First-principles data

Crystal, Space group, Method, Mean atomic volume [Å³ per atom]
trigonal HfZrN2, P3m1, PBE, 11.9